First-principles data

DFT (PBEsol) predicts that TiPdNi2Ge4 (space group Pm) has a mean Ti-site bond distance (CN = 6) of 2.557 Å.
PET-OMAD-S+D3(BJ) (machine-learned potential) predicts that a 2D slab of Al4TeSe2S (+2% uniaxial strain in its plane, at right angles to a shortest lattice vector) has a wavenumber of the lowest-lying optical phonon at the Brillouin zone centre (negative if imaginary) of 52.03 cm-1.
SevenNet-l3i5 (machine-learned potential) predicts that rhombohedral magnesium indium aluminum oxide (Mg2InAl3O8) (space group No. 166) (-3% biaxial strain in the (10-10) plane) has an E(ε) − E(0) of 20.29 meV per atom and a mean biaxial stress (tension positive) of -10.44 GPa.
DFT (PBEsol) gives rhombohedral yttrium monoaluminate (space group No. 155) (-1% uniaxial strain along [0001]) an effective mass of electrons of 0.48 m_0.